With DD-r2SCAN, we obtain for a F atom occupying an O lattice site in α-BeO (spin-polarized, total moment 0 μB at charge state -1 and 1 μB at charge state -2) (remark: one charge is never the lowest (negative U)) an E(−/2−) - E_VBM of 10.65 eV and an E_CBM - E(−/2−) of 1.06 eV. Calculations on a Cr atom occupying a Sn lattice site in rutile SnO2 (lowest-energy configuration for each charge state) with HSE (remark: not checked against measurements) yield an E(0/−) - E_VBM of 1.69 eV, a pressure coefficient of the (0/-1) charge transition level with respect to the valence band edge of 28 meV/GPa and a pressure coefficient of the (0/-1) transition level relative to the conduction band, as depth below the CBM of 27 meV/GPa. With HSE06 + a hydrogenic model with r2SCAN's band mass, we obtain for the Au interstitial in rocksalt PbSe (remark: a lower state may be missing; spin-orbit coupling matters here, and is left out; less sure for a partly filled d or f shell; this method missed its lab check) an E(+/0) - E_VBM of 0.72 eV and an E_CBM - E(+/0) of 0.00 eV. Calculations on an adatom of H on free-standing monolayer WSe2 (2H) under 2% biaxial compression with r2SCAN+rVV10 + SOC (remark: the same atoms are lower as another defect; such values missed their lab check) yield an E(+/0) - E_VBM of 0.39 eV, an E_CBM - E(+/0) of 1.04 eV, a CTL (+1/0) w.r.t. vacuum of -4.64 eV, an E(0/−) - E_VBM of 1.22 eV, an E_CBM - E(0/−) of 0.20 eV and a CTL (0/-1) w.r.t. vacuum of -3.81 eV. Calculations on free-standing 1T-ZrSe2 monolayer with an H interstitial inside the layer with HSE (remark: the same atoms are lower as another defect; such values missed their lab check) yield an E(+/−) - E_VBM of 0.53 eV, an E_CBM - E(+/−) of 0.68 eV and a CTL (+1/-1) w.r.t. vacuum of -5.65 eV. With DD-r2SCAN, we obtain for Ta on Hf's site next to a vacancy of O in HfZrO4 (space group Pc) (an ordered alloy, in its lowest form at each charge) (remark: its two charges lie on unlike sites or axes; not checked against measurements) an E(3+/+) - E_VBM of 3.90 eV, a pressure coefficient of the (+3/+1) charge transition level with respect to the valence band edge of -15 meV/GPa and a pressure coefficient of the (+3/+1) transition level relative to the conduction band, as depth below the CBM of 29 meV/GPa. With r2SCAN with HSE06 band edges, we obtain for an In atom occupying a La lattice site in cubic La2O3 (space group No. 206) (at the 8a Wyckoff position with 6 O nearest neighbours, average distance 2.45 Å) (remark: r2SCAN misplaces the host's 4f levels; the host's gap may be too narrow) an E(0/2−) - E_VBM of 3.86 eV and an E_CBM - E(0/2−) of 1.07 eV. Calculations on a pair made of an O atom occupying a N lattice site and a N vacancy in β-Si3N4 (3-fold Si-coordinated N site (mean distance 1.73 Å) and 3-fold Si-coordinated N site (mean distance 1.74 Å), total magnetic moment 0 μB for q = -2 and 1 μB for q = -3) with DD-r2SCAN yield an E(2−/3−) - E_VBM of 5.62 eV and an E_CBM - E(2−/3−) of 1.33 eV.